AuCdRhZn3 [I4/mmm, tetragonal] / PET-OMat-S (machine-learned potential) / bulk modulus B 97 GPa
In8Mg [I4/mmm, tetragonal] / PET-OMat-S (machine-learned potential) / elastic constant C44 11.68 GPa / Poisson's ratio ν_H in the Hill approximation 0.379 / polycrystalline longitudinal elastic wave velocity v_l 2.750 km/s / polycrystalline shear wave velocity 1.214 km/s / θ_D^el 136.7 K
B2 GaRh [Pm-3m, cubic] / r2SCAN / λ_e-ph 0.264 / 300 K electron mean free path 14.28 nm
Al2BaCaZn2 [P-3m1, trigonal] / HSEsol / elastic constant C33 78.69 GPa / elastic constant C44 24.54 GPa / Poisson's ratio ν_H in the Hill approximation 0.200 / polycrystalline longitudinal elastic wave velocity v_l 4.708 km/s / polycrystalline shear wave velocity 2.884 km/s / θ_D^el 325.2 K
TiTaAgC [R3m] / PBEsol / θ_D^el 339.1 K
Pd3Pt6ScY2 [C2/m, monoclinic] / r2SCAN+SOC / electronic DOS in a window of about ±0.4 eV centered on the Fermi energy 0.664 states/eV per atom
Na2LiRhH6 [P-3m1] / PBEsol / directionally averaged hole effective mass (harmonic mean) 1.362 m_e / G_VRH 13.98 GPa / Young's modulus (Voigt–Reuss–Hill average) 34.05 GPa / elastic constant C11 51.37 GPa / elastic constant C12 10.64 GPa
In2BiSbS2 [Cm], -1% uniaxial strain along [010] / HSE06+D3(BJ) (remark: without LO-TO splitting) / highest phonon wavenumber at q = 0 (without LO–TO splitting) 282 cm-1
Hg4ZnS5 [I-4m2], -0.5% uniaxial strain along [100] / Hartree-Fock / strain-induced change in total energy 0.128 meV atom⁻¹ / uniaxial stress (+ tensile, − compressive) -0.309 GPa
AlNaS2 [R-3m, rhombohedral], on the lattice of AgAlS2 / r2SCAN (remark: without LO-TO splitting) / highest phonon wavenumber at q = 0 (without LO–TO splitting) 491 cm-1
C2Nb2Ti [Immm, orthorhombic] / LDA / formation enthalpy -0.68 eV atom⁻¹
AsBiLa3Sb [C2/c, monoclinic], at 2 GPa / HISS+SOC / electronic DOS in a window of about ±0.4 eV centered on the Fermi energy 0.116 states/eV per atom
Zn2STe [P3m1], +3% uniaxial strain along [0001], other dimensions held / r2SCAN / average distance from each atom to its closest neighbor 2.444 Å / minimum first-shell coordination distance d_min of S 2.364 Å / longest S bond length in the first coordination shell 2.454 Å
BrClGe [C2/m, monoclinic], at 4 GPa / RS-DDH / calculated E_g 3.22 eV
Br6PdSe2 [P-1, triclinic], at 3 GPa / HSE06+D3 (remark: doubtful: it relaxed to a cell whose proportions differ from the given one's by over 8%) / frequency of the lowest Γ-point optical mode (negative values denote imaginary frequencies) 44.51 cm-1
Ti3Y [P63/mmc, hexagonal], on the lattice of YZr3 / r2SCAN+SOC / electronic DOS in a window of about ±0.2 eV centered on the Fermi energy 1.724 states/eV per atom